First-principles data

We ran rev-vdW-DF2 on RhCl(PF3)2 on the (211) surface of rhodium precovered with 7.3 CO species per nm² (cell cross-section 1.78 nm^2) (remark: this method missed its lab check on clean surfaces; it may split as it lands; a bond is so stretched that an adsorbate may be little more than its pieces; an adsorbed state may be short-lived) and found that its weakening of adsorption relative to the clean surface (positive if weaker) is 1.10 eV.
When the 24 Zn atoms in amorphous In-Zn-O with In:Zn = 2:1 (quenched structure 6, no defects) is calculated with r2SCAN meta-GGA (remark: not checked against measurements; a learned potential made the glass), the standard deviation of the initial-state Zn 1s core-level shift across atoms is 0.30 eV, the lowest Zn 1s core-electron binding energy (CEBE) shift from the site average in the initial-state picture is -0.76 eV and the highest Zn 1s binding energy shift from the atoms' average in the initial-state approximation is 0.62 eV.
We ran PBEsol on HSE06 geometries on Mn_Ga-Li_i in hexagonal gallium(III) nitride (charge +1, spin 2, about C1 symmetry, nucleus: Ga with 4 N at 1.93 to 1.99 Å, 3.06 Å from the atom with the most spin) and found that its C_Q(⁶⁹Ga) is 13.3 MHz and its spin density integrated over the atom's Voronoi cell is 0.010 electrons.
When migration of the palladium interstitial in zircon-type hafnium orthosilicate (path: the lowest for long-range travel along one line, charge 0) is calculated with HSE06 hybrid DFT (remark: not checked against measurements), the diffusion barrier is 0.05 eV, the volume of migration, defined as +∂E_m/∂p is -0.5 Å³, the rate of change of the diffusion barrier with equibiaxial tensile strain in the (001) plane is 5 meV/% and the strain derivative of the migration barrier for uniaxial stress along [100] (tensile strain positive) is 2 meV/%.
We ran G0W0@ωB97X-D3(BJ)//ωB97X-D3(BJ) on gaseous IrCl(OH) (name: chloro(hydroxo)iridium) (remark: not checked against measurements) and found that its binding energy of occupied level 7, counted from the highest, with levels of like energy grouped is 11.8 eV, its binding energy of occupied level 8, counted from the highest, with levels of like energy grouped is 12.4 eV, its binding energy of occupied level 9, counted from the highest, with levels of like energy grouped is 12.6 eV, its binding energy of occupied level 10, counted from the highest, with levels of like energy grouped is 12.7 eV, its binding energy of occupied level 11, counted from the highest, with levels of like energy grouped is 12.8 eV and its binding energy of occupied level 12, counted from the highest, with levels of like energy grouped is 13.8 eV.
When randomly placed Ti atoms on Ir sites in Ir [Fm-3m] (2.9 per 100 lattice sites, atoms at rest, averaged over directions) is calculated with LDA + Kubo-Greenwood on PBEsol geometries (remark: spin-orbit coupling, which is left out, would probably raise it), the residual resistivity ρ_0 is 8.4 μΩ-cm and the ρ_res/c (c = defect concentration) is 2.9 μΩ cm per % of sites.
We ran LAK on r²SCAN geometries on ZnO (P63mc) with Bi on 2.78% of the Zn sites (1.2×10²¹ cm⁻³) (periodic array of neutral dopants, at the undoped r2SCAN lattice, no spin-orbit coupling) (remark: not checked against measurements) and found that its dopant scattering strength for electrons 1.05 eV from the band edge at scattering vector 0.60 Å⁻¹, as rms matrix element times cell volume is 150 eV Å³.
When the reaction Nb-O + HBr → Nb-Br + H-O of one molecule with one Nb-O bond in amorphous Nb2O5 (at one 1.94 Å bond picked as typical, with the attacked Nb bonded to 7 O, and the leaving O to 2 Nb at an angle of 166° to the bond) is calculated with transition-state theory on r²SCAN+rVV10 (remark: not checked against measurements; a learned potential made the glass; may be several orders of magnitude too high; the search is unsure in glasses with a metal; the attacked bond doesn't fully break; no tunnelling or back reaction), the log₁₀ of the elementary-step rate constant in s⁻¹ once the molecule has reached the bond, at 25 °C is 10.1 and the log10 of the reaction rate per bond in s⁻¹ at 25 °C, in equilibrium with the gas at 1 bar is -13.7.
We ran r2SCAN meta-GGA on an In atom (bonded to 5 O; 3.13 Å from the defect) at an O vacancy (charge 0; the missing O was bonded to 1 In, 1 Ga and 1 Zn; nearest metals Zn at 1.5 Å, Ga at 1.7 Å, In at 2.5 Å, In at 3.1 Å and Ga at 3.4 Å) in amorphous oxide with a metal composition of In:Ga:Zn = 3:2:1 (remark: such values missed their lab check, which had only other elements; a learned potential made the glass) and found that its C_Q(¹¹⁵In) is -400 MHz and its EFG asymmetry parameter η is 0.23.
We ran PW6B95-D3(BJ)//ωB97X-D3(BJ) on the gas-phase oxidative addition of CH3OH to Pt(CH2CHCH2)2 to form PtH(CH2CHCH2)2(CH3O) (remark: the same calculation in ωB97M-V missed its lab check on transition metals' reaction enthalpies; a species has a lower, rearranged form) and found that its ΔH of reaction at 298 K is 121.4 kJ mol⁻¹.
We ran r²SCAN + T-matrix and Boltzmann transport on interstitial H in zinc-blende GaSb [F-43m] (charge -1, no free-carrier scattering, 1e20 defects/cm³) (remark: this method missed its lab check on dopants that give free carriers; the defect's scattering is probably a little low) and found that its lattice thermal conductivity (LTC) at T = 200 K is 24.3 W/(m K), its lattice thermal conductivity (LTC) at T = 400 K is 14.5 W/(m K) and its lattice thermal conductivity (LTC) at T = 600 K is 10.3 W/(m K).
When the gas-phase abstraction Ta(CH3)3Cl2 + SiCl3 → Ta(CH3)3Cl + SiCl4 is calculated with PBE0-D3(BJ)//ωB97X-D3(BJ) (remark: the same calculation in ωB97M-V missed its lab check on transition metals' reaction enthalpies; strong spin-orbit coupling is left out), the ΔH of reaction at 298 K is -26.3 kJ mol⁻¹.